Computed values

| crystal | system | functional | remark | interaction potential at an internuclear distance of 1.6 Å [eV] | interaction potential at an internuclear distance of 1.8 Å [eV] | interaction potential at an internuclear distance of 2 Å [eV] | interaction potential at an internuclear distance of 2.2 Å [eV] |
|---|---|---|---|---|---|---|---|
| an isolated pair of neutral As and Y atoms | lowest electronic state found, relative to the separate atoms | scalar-relativistic MP2 | not checked against measurements | 12.66 | 4.015 | -0.580 | -2.476 |